Simulation summary

PET-MAD-S 1.6 (machine-learned potential) run on orthorhombic MgHg2S3 in No. 36 finished: elastic-constant Debye temperature TD = 190.7 K
PET-OMat-S (machine-learned potential) run on orthorhombic MgFe3O5 in No. 63 (remark: not the ground state) finished: elastic-constant Debye temperature TD = 518.0 K
MACE-MPA-0 (machine-learned potential) run on orthorhombic RhIrPt2 in No. 22 finished: elastic-constant Debye temperature TD = 337.4 K
PET-OMat-S (machine-learned potential) run on tetragonal ordered Mg0.25Cd0.25Hg0.5Te0.125Se0.875 in No. 107 finished: elastic-constant Debye temperature TD = 195.3 K